Simulation summary

With HISS, we obtain for the (010) surface of LaYO4 [Cm] (4.0 Å film) a conduction band minimum below the vacuum level of 0.91 eV.
Calculations on Ca5SrS6(010) surface [C2/m] (12.1 Å slab) with vdW-DF3-opt1 yield a conduction band minimum below the vacuum level of 2.72 eV.